Simulation summary

Compound	Symmetry	Case	Theory	Computed smallest direct gap [eV]
AlSe (aluminum monoselenide)	R3m	-	HSE06+D3(BJ)	2.981
MgIn<sub>2</sub>Se<sub>4</sub> (magnesium indium selenide)	I-42m	-	rev-vdW-DF2	1.000
CdZn<sub>2</sub>SSe<sub>2</sub>	Cm	uniaxial [100] strain of +1%	r2SCAN+D3(BJ)-ATM	1.534
Zn2SSe	P-4m2	-	evGW@r2SCAN	3.344